Calculated properties

Within r2SCAN ΔSCF on r2SCAN+rVV10 geometries, a surface Mo atom (bonded to 10 Mo, and to 2 C of the adsorbate; 0.1 Å above the adsorbate-free surface's top heavy atom) beside reacted tricarbonyl(2,3-dimethylbutadiene)ruthenium (split into C8H10O2Ru (on Mo) and CO (on Mo)) on bare (110)-oriented molybdenum surface (adsorbate coverage of 0.89 per nm²) (remark: its lab check passed, but had no case like this; other products may be lower) is found to have a binding energy of the Mo 3d5/2 photoemission line (zero at the Fermi level, calibrated using one measured line) of 227.66 eV, a Mo 3d5/2 BE shift from the substrate signal of -0.23 eV, a Mo 3d5/2 XPS shift due to initial-state effects, measured from the substrate's own peak of -0.26 eV and a final-state component of the Mo 3d5/2 CLS (referenced to the substrate line) of 0.03 eV.